Computed values

Rh (Fm3̄m, no. 225), interstitial N (Nᵢ) diffusion / PBEsol + harmonic transition-state theory on rescaled r2SCAN geometries and vibrations (remark: the same calculation in r2SCAN missed its lab check on diffusivities) / common logarithm of the diffusion constant in m² s⁻¹ at 100 °C: -25.6 / common logarithm of the diffusion constant in m² s⁻¹ at 400 °C: -17.0 / common logarithm of the diffusion constant in m² s⁻¹ at 800 °C: -13.0 / apparent activation energy of the diffusion coefficient at 400 °C: 1.42 eV / base-10 logarithm of the Arrhenius prefactor for diffusion in m²/s at 400 °C: -6.3
reaction RuBr(CO)₂(g) + e⁻ → Ru(CO)₂⁻(g) + Br(g) / r2SCAN-D4//ωB97X-D3(BJ) (remark: not checked against measurements) / 0 K thermochemical limit for the reaction: 2.09 eV